Simulation summary

At the r2SCAN meta-GGA level, Li2BaSiS4 [I-42m] shows a hole mass (in the ab plane) of 1.0 m_e and a hole mass (along c) of 1.2 m_e.
At the r2SCAN+rVV10 level, ZnSb2F12 [P-1] shows a hole mass (at 26° from [110]) of 7.2 m_e, a hole mass (at 3° from [1−1−1]) of 10 m_e and a hole mass (at 24° from the normal to the bc plane) of 28 m_e.
According to r2SCAN meta-GGA, SrIr2P2 [P3221] has a hole mass (in the ab plane) of 0.87 m_e and a hole mass (along c) of 0.37 m_e.
According to r2SCAN+rVV10, C18H24N2O10S2 [P-1] has a hole mass (at 7° from [101]) of 6.0 m_e, a hole mass (at 6° from b) of 13 m_e and a hole mass (at 24° from the normal to the bc plane) of 39 m_e.